{"formula": "gaseous BiF2⁻", "case": "triplet, anion of: bismuth difluoride", "xc": "ωB97X-D3(BJ)", "remark": "a ground state's spin is unsure", "distance from central Bi to ligand F [angstrom]": 2.230, "bond angle ∠(F–Bi–F) [°]": 180}